Simulation summary

- pyrite-type rhodium diselenide: r²SCAN modulus of elasticity in shear 56 GPa, modulus of elasticity 146 GPa
- AgBr2 (P-1, #2): r²SCAN+rVV10 modulus of elasticity in shear 8 GPa, modulus of elasticity 21 GPa
- Nb5Sb4 (I4/m, #87): r²SCAN modulus of elasticity in shear 51 GPa, modulus of elasticity 132 GPa
- LaMg2Ga4 (Immm, #71): r²SCAN modulus of elasticity in shear 37 GPa, modulus of elasticity 93 GPa
- Rb2CuBr5 (P4/mmm): r²SCAN+rVV10 modulus of elasticity in shear 7 GPa, modulus of elasticity 19 GPa
- Nb5GaB2 (I4/mcm): r²SCAN modulus of elasticity in shear 135 GPa, modulus of elasticity 333 GPa
- Ti3GeN2 (P6_3/mmc, #194): r²SCAN modulus of elasticity in shear 125 GPa, modulus of elasticity 312 GPa
- Mg2HgZn2Se5 (I-4m2, #119): r²SCAN+rVV10 modulus of elasticity in shear 20 GPa, modulus of elasticity 53 GPa
- CoPt3 (Pm-3m): r²SCAN modulus of elasticity in shear 97 GPa, modulus of elasticity 257 GPa
- Sc3SiTe2 (P-3m1, #164): r²SCAN modulus of elasticity in shear 43 GPa, modulus of elasticity 106 GPa
- La3FeO6 (Cmc21): r²SCAN+U modulus of elasticity in shear 47 GPa, modulus of elasticity 125 GPa
- CdCrIO6 (P312, #149): r²SCAN+U modulus of elasticity in shear 56 GPa, modulus of elasticity 147 GPa
- Zn2GeS4 (I-4, #82): r²SCAN modulus of elasticity in shear 31 GPa, modulus of elasticity 77 GPa
- Na3NiO3 (P-1, #2): r²SCAN+U modulus of elasticity in shear 28 GPa, modulus of elasticity 73 GPa
- Ni3Al7 (Im-3m, #229): GGA-PBEsol modulus of elasticity in shear 73 GPa, modulus of elasticity 184 GPa
- LiSrSb (Pnma, #62): r²SCAN modulus of elasticity in shear 28 GPa, modulus of elasticity 66 GPa
- orthorhombic GeS (Pnma): r²SCAN+rVV10 modulus of elasticity in shear 24 GPa, modulus of elasticity 56 GPa
- TbCuSb2 (P4/nmm, #129): r²SCAN modulus of elasticity in shear 30 GPa, modulus of elasticity 81 GPa
- NaSn3Se4 (Cmmm, #65): r²SCAN+rVV10 modulus of elasticity in shear 25 GPa, modulus of elasticity 64 GPa
- CaRh2Si2 (I4/mmm, #139): r²SCAN modulus of elasticity in shear 84 GPa, modulus of elasticity 207 GPa
- cubic distrontium silicide: r²SCAN modulus of elasticity in shear 20 GPa, modulus of elasticity 49 GPa
- Nd4Cu2O7 (C2/m, #12): r²SCAN+U+rVV10 modulus of elasticity in shear 53 GPa, modulus of elasticity 139 GPa
- CdI2-type germanium diiodide (P-3m1, #164): r²SCAN+rVV10 modulus of elasticity in shear 11 GPa, modulus of elasticity 27 GPa
- Y2CuSe (Cmcm): r²SCAN modulus of elasticity in shear 36 GPa, modulus of elasticity 93 GPa
- TiIrO4 (Cmmm, #65): r²SCAN modulus of elasticity in shear 105 GPa, modulus of elasticity 279 GPa
- LaRuSi3 (I4mm, #107): GGA-PBEsol modulus of elasticity in shear 67 GPa, modulus of elasticity 170 GPa
- chalcopyrite CaGeN2: r²SCAN+rVV10 modulus of elasticity in shear 55 GPa, modulus of elasticity 145 GPa
- kotulskite (palladium monotelluride): r²SCAN+rVV10 modulus of elasticity in shear 21 GPa, modulus of elasticity 60 GPa
- MgFeSi2O6 (C2/c, #15): r²SCAN+U modulus of elasticity in shear 52 GPa, modulus of elasticity 137 GPa
- RhCu4 (R-3m): r²SCAN modulus of elasticity in shear 71 GPa, modulus of elasticity 189 GPa
- Nb3Se4 (P63/m): DFT-LDA modulus of elasticity in shear 52 GPa, modulus of elasticity 132 GPa
- ZrTeS (P3m1): r²SCAN+rVV10 modulus of elasticity in shear 21 GPa, modulus of elasticity 51 GPa